Calculated properties

With transition-state theory on HSE06-D3(BJ)//r2SCAN+rVV10, we obtain for the reaction HfCl4 → HfCl3* + Cl* at a full inhibitor layer of butanethiol (bound by BuSH → C4H9S* + H*; 0.7 per nm²) on amorphous SiO2 after drying, with exposed, strained Si and a free OH coverage of 1.4 per nm² (1.45 nm² cell, gas at 10 Pa) (remark: not checked against measurements; from a constrained structure, not a true saddle; one patch of a glass that a learned potential made; the product can fall back, so it assumes a further step that takes 1 s; the slab has a lower form; with estimated vibrations) a log10 of the net rate per site in s⁻¹, ignoring competing reactions (150 °C) of 1.7, a log10 of the net rate per site in s⁻¹, ignoring competing reactions (250 °C) of -0.8 and a log10 of the net rate per site in s⁻¹, ignoring competing reactions (350 °C) of -2.7.